Calculated properties

Zn₃MgS₂Te₂ (R3m, #160) by DFT-HSE06 → computed smallest direct gap 1.415 eV
BaMgAsBr (P4/nmm), -2% biaxial strain in the (110) plane by DD-r2SCANH+SOC → computed smallest direct gap 2.370 eV
InAgC₄N₄ (P-43m, #215) by DD-RSH-CAM → computed smallest direct gap 9.264 eV
HgMgTe₂ (R3m, #160) by r2SCAN+rVV10 → computed smallest direct gap 0.575 eV
Ga8P7As (F-43m) by HISS → computed smallest direct gap 2.371 eV
YAuOS (Cmme) by DFT-HSE06 → computed smallest direct gap 1.149 eV
Bi2O2Se (I4/mmm), at 10 GPa by PBE0 → computed smallest direct gap 2.945 eV
Zn₃Cd₃SeTe₅ (P3m1, #156), +1% uniaxial deformation along [0001] by DFT (LDA) (remark: doubtful: the gap is so narrow that the bands may be crossed or inverted) → computed smallest direct gap 0.069 eV
WPbBaO₆ (P312, #149), under 2 GPa pressure by HISS → computed smallest direct gap 3.359 eV
LiScC (F-43m) by DFT-HSE06 → computed smallest direct gap 1.730 eV, hole mass (harmonic mean over directions) 0.931 m_e
CdAu₂SiSe₂Te₂ (C2, #5) by AM05 → computed smallest direct gap 0.692 eV
Al₂GaScN₄ (Cm, #8), -1% uniaxial deformation along [001] by DFT-HSE06 → computed smallest direct gap 4.635 eV
Sb₄Se₄TeS (P2/m, #10) by HSE06+D3(BJ) → computed smallest direct gap 0.170 eV
Mg2Hg2SSeTe2 (Cmm2) by DFT-HSE06 → computed smallest direct gap 1.228 eV
Ga₃In₂P₃As₂ (R3m, #160) by DFT-HSE06 → computed smallest direct gap 0.958 eV, hole mass (harmonic mean over directions) 0.203 m_e
AlScN₂ (R3m, #160), +1% (0001) biaxial strain by BEEF-vdW → computed smallest direct gap 3.234 eV
ZrSrO₃ (Imma, #74) by DFT-HSE06 → computed smallest direct gap 5.296 eV
Pt₂S₃Se (Pm, #6) by optB88-vdW → computed smallest direct gap 0.697 eV
SnPb₆Se₇ (I4/mmm, #139) by DFT-HSE06 → computed smallest direct gap 0.468 eV, hole mass (harmonic mean over directions) 0.149 m_e
HgMg₃S₄ (P-43m, #215) by GLLB-SC → computed smallest direct gap 3.549 eV
MgCN2 (R-3m) by DFT (LDA) → computed smallest direct gap 4.351 eV
B5PAs3Sb (R3m) by AM05 → computed smallest direct gap 1.541 eV
Ga₂SrSiN₄ (I-42m, #121) by mBJ → computed smallest direct gap 2.701 eV
AlSb, shear strain of +2.25% between the [110] and [001] directions by DFT-HSE06 → computed smallest direct gap 2.150 eV, energy relative to the unstrained cell 1.919 meV/atom, shear stress 0.931 GPa [measured: unstrained AlSb (zincblende, F-43m): smallest direct gap 2.39 eV (at zone centre, extrapolated to 0 K)]